Computed values

With ωB97M-V//ωB97X-D3(BJ), we obtain for gaseous Hf(MeCp)Me(OMe) (name: methoxo(methyl)(methylcyclopentadienyl)hafnium) (remark: not checked against measurements) a vertical ionization energy of 5.83 eV, an adiabatic ionization energy of 5.69 eV and a vertical electron affinity of 0.02 eV.
Calculations on SO2 adsorbed on silicon (100)-(2×1) with one OH and one H on every dimer, the OH groups lined up on the same side of the row (associative (non-dissociative) adsorption at 0.85 nm⁻²) with r²SCAN+rVV10 (remark: at best metastable, as a reacted form is lower in r2SCAN+rVV10) yield a shortest O-H···O hydrogen bond length, from surface H to acceptor O of 1.90 Å and a largest change in sulfur-oxygen bond length on adsorption of 0.013 Å.
Calculations on polar orthorhombic (Pca21) Hf0.5Zr0.5O2 with Ca on 3.12% of the cation sites and compensating vacancies on 1.56% of the O sites (clamped to the polar phase's (001) plane at -3% biaxial strain, in its own lowest orientation, one quasi-random Zr16Hf15CaO63 cell) with r²SCAN+rVV10 yield an effective number of nearest neighbors of O of 3.4 and a mean bond length around O of 2.127 Å.
With PBE0-D3(BJ)//ωB97X-D3(BJ), we obtain for the gas-phase dissociative ionization e⁻ + RuCl2(OH) → RuCl(OH) + Cl⁺ + 2 e⁻ (remark: not checked against measurements; a ground state's spin is unsure) a thermodynamic threshold energy at 0 K of 15.67 eV.
With r²SCAN molecular dynamics, we obtain for the recoil ejection of F from the surface of initially bare TiN(100), then modified (added F: 1.4 per nm²) (kick along the outward normal to the F atom, which has 1 F-Ti bond to the surface and is outermost, 0.71 nm² cell at 0 K, one trajectory after a recoil of 6.416 eV) (remark: the fragment may still share charge with the slab where its flight was stopped) a F restoring force (t = 6.9 fs) of 2.87 eV/Å, a F restoring force (t = 14.78 fs) of 2.13 eV/Å, a F restoring force (t = 22.28 fs) of 1.47 eV/Å, a F restoring force (t = 32.41 fs) of 0.87 eV/Å and a F restoring force (t = 43.48 fs) of 0.24 eV/Å.
With harmonic transition-state theory on RPBE//rev-vdW-DF2, we obtain for the reaction MoCp(CO)2(NO)* → MoCp(CO)2* + NO* on Mo(110) precovered with 1.1 (Cp) per nm² (in-plane cell area 1.75 nm²) (remark: only an estimate, as no saddle converged; may be too fast, as any rise to the separated fragments isn't counted) a log10 of the reactive uptake coefficient at 300 °C, excluding site blocking by the layer of 0.0.
Calculations on a Zn atom (neighbours O at 1.94, 1.97, 2.09 and 2.49 Å; nearest metal In at 2.92 Å; 2.02 Å from the defect) at an O vacancy (charge +1; the missing O was bonded to 1 In, 1 Ga and 1 Zn; nearest metals Ga at 1.7 Å, Zn at 2.0 Å, In at 2.5 Å, Ga at 3.1 Å and In at 3.5 Å) in amorphous indium gallium zinc oxide with an atomic ratio of In:Ga:Zn = 1:3:2 with HSE06 on r²SCAN geometries (remark: a learned potential made the glass; this form is never the stable one in HSE06) yield a local s spin magnetization inside the PAW sphere of 0.024 electrons, a p-electron spin moment of the atom within its PAW sphere of 0.034 electrons and an on-site d spin population (PAW sphere) of 0.010 electrons.
With rev-vdW-DF2, we obtain for CH3CH2C(O)CHCHCHCH on Rh(111) a Bader charge on the adsorbate (net) of -0.60 e, a work function shift on adsorption at 1 adsorbate per 1.01 nm² of -1.01 eV and an upper end of the adsorbate's harmonic vibrational spectrum of 3027 cm^-1.